Simulation summary

Q: What does one-shot HSE06 on r2SCAN+rVV10 orbitals and geometries give for a substrate-free ZrO2 film 6 cation layers thick, cut parallel to the (111) plane of the monoclinic P21/c crystal (bare, doped with 1 La for Zr and 1 interstitial H per 49 Å² cell, dopants in the outermost cation layer) (remark: not checked against measurements)?
A: The solution energy (taking up hexagonal La2O3 and H2O and giving off monoclinic ZrO2) is -1.804 eV per La.

Task: estimate the r2SCAN+rVV10 result for a free-standing (-111) film of 6 cation layers cut from monoclinic (P21/c) Hf0.5Zr0.5O2 (Hf and Zr in alternate planes, 2×1 cell, bare, doped with 2 La for Hf and 1 O vacancy per 88 Å² cell, dopants in the outermost cation layer) (remark: not checked against measurements).
Answer: solution energy (taking up hexagonal La2O3 and giving off monoclinic HfO2) -0.704 eV per La and change on doping in the vacuum-level step (face near the dopants minus far face) -0.82 eV

Q: What does r2SCAN+rVV10 give for a free-standing (101) film of 6 cation layers cut from tetragonal (P42/nmc) HfO2 (indexed on a 3.6 × 3.6 × 5.2 Å cell, with 2 H2O taken up on each face, doped with 2 La for Hf and 1 O vacancy per 45 Å² cell, dopants in the middle layers) (remark: not checked against measurements; the doped film is only metastable)?
A: The solution energy (taking up hexagonal La2O3 and giving off monoclinic HfO2) is -0.048 eV per La.